First-principles data

## the Al vacancy on Al/Cu-terminated C2/m CuAl(20-1), top atoms shifted to the lowest form found in the cut's own cell, cell with β = 125°
PBEsol + transition-state theory with r²SCAN vibrations results
remark: the same calculation in r2SCAN missed its lab check on pure metals' adatoms; its lowest form is Cu vacancy plus Cu on Al's site; this form of the face wouldn't be stable in equilibrium
log10 of the defect diffusion coefficient along [01̄0] in cm²/s at 300 °C: -9.0
base-10 logarithm of the surface mass-transport coefficient δD in cm³ s⁻¹ in the [01̄0] direction at 100 °C, stoichiometric material: -23.3
base-10 logarithm of the surface mass-transport coefficient δD in cm³ s⁻¹ in the [01̄0] direction at 300 °C, stoichiometric material: -18.6
base-10 logarithm of the surface mass-transport coefficient δD in cm³ s⁻¹ in the [01̄0] direction at 400 °C, stoichiometric material: -17.3